| Crystal | Symmetry | System | Functional | Energy of formation [eV per atom] |
|---|---|---|---|---|
| HfNi2ZnAl4 | I4/mmm | - | DFT-r2SCAN | -0.5 |
| Nb3AsSe3 | P6_3/m | - | DFT-r2SCAN | -1.0 |
| BiSb3Se6 | R3m | - | HSE06+D3 | -0.3 |
| RaSr(O2)2 | C2/m | - | r2SCAN+rVV10 | -2.0 |
| MgPd6Sb | Fm-3m | - | DFT-r2SCAN | -0.5 |
| Zr32N33 | P-43m | treated as non-magnetic | DFT-r2SCAN | -1.9 |
| Sc3SbS | C2/c | - | DFT-r2SCAN | -1.3 |
| Ti7RuAl24 | P4/mmm | - | DFT-r2SCAN | -0.4 |
| ZrNiGe2 | Cmcm | - | DFT-r2SCAN | -0.5 |
| CaMn2Bi2 | P-3m1 | - | DFT-r2SCAN | -0.4 |
| Fe2Be | I4/mcm | - | DFT-r2SCAN | -0.1 |
| Tb2Zr2O7 | Fd-3m | - | DFT-r2SCAN | -3.8 |
| CaGd4O7 | P-1 | - | DFT-r2SCAN | -3.6 |
| beta-ZrMo2O8 | - | - | DFT-r2SCAN | -2.5 |
| Mg3InN | Pm-3m | - | DFT-r2SCAN | -0.4 |
| Bi4HfSi5O18 | Pm | no spin | r2SCANh | -2.5 |
| W15CrRh48 | Fmm2 | - | DFT-r2SCAN | -0.3 |
| Cs16IF15 | Fm-3m | - | HSEsol | -2.5 |
| Y5SnSe4 | I4/m | - | r2SCAN+rVV10 | -1.8 |
| Pb2MgTeO6 | Fm-3m | - | DFT-HSE06 | -1.4 |
| Sr7MgMn4Fe4O24 | R3m | - | DFT-r2SCAN | -2.4 |
| Pd2ThO4 | I4_1/a | - | DFT-r2SCAN | -2.1 |
| K30NaCuF32 | Pm-3m | no spin | PBE0 | -2.7 |
| Gd2Cu2Tl | P4/mbm | - | DFT-r2SCAN | -0.3 |
| TaCu | P4/nmm | - | r2SCAN+rVV10 | 0.1 |
| Co32B31Cl | Pm | treated as non-magnetic | DFT-r2SCAN | -0.2 |
| NiPdAs | P-62m | - | DFT-r2SCAN | -0.3 |
| Pd5SiSb | P4/mmm | - | DFT-r2SCAN | -0.5 |
| Sc16Mo7SeO48 | Fmmm | - | r2SCANh | -3.0 |
| Zr3CBi | Pnma | - | DFT-r2SCAN | -0.6 |
| Mo15N16 | Cm | - | DFT-r2SCAN | -0.5 |
| GaNbO3 | R-3 | - | r2SCAN+rVV10 | -2.2 |